Calculated properties

trigonal LaScO<sub>3</sub> (lanthanum scandate) in P3m1, no. 156 | AM05 | electron effective mass: 1.00 m_e
orthorhombic Si<sub>2</sub>GeSn in Pmm2, no. 25, -2.4% biaxial strain in the (001) plane, other dimensions held | GFN1-xTB (tight binding) | strain energy E<sub>s</sub>: 15.64 meV per atom | average of the two in-plane principal stresses (tension taken as positive): -4.549 GPa
Ni6 Sm1 Sn6 in P6/mmm | DFT (PBE) | a-axis length: 5.463 Å | cell parameter along the c axis: 8.658 Å
SnCuO<sub>2</sub>, atomically thin sheet, -0.8% uniaxial strain along a shortest lattice vector | DFT (PBE) (remark: doubtful) | DOS near E<sub>F</sub> (about ±0.2 eV): 0.234 states/eV per atom
rhombohedral Sn<sub>5</sub>SSe<sub>4</sub> in R-3m, no. 166, -0.5% biaxial strain in the (0001) plane | DFT (PBEsol) | strain energy E<sub>s</sub>: 0.349 meV per atom | average of the two in-plane principal stresses (tension taken as positive): -0.403 GPa
tetragonal TiNb<sub>3</sub>Co<sub>4</sub> in P4/mmm, no. 123 | DFT (PBEsol) | magnetic moment per atom: 0.76 μB/atom
cubic BaCaTi<sub>2</sub>O<sub>6</sub> in Fm-3m, no. 225 | B3LYP | computed VBM–CBM gap: 3.66 eV
rhombohedral Zr<sub>5</sub>C<sub>2</sub>N<sub>3</sub> in R-3m, no. 166 | PET-OMat-S (machine-learned potential) | single-crystal elastic constant C44: 154.6 GPa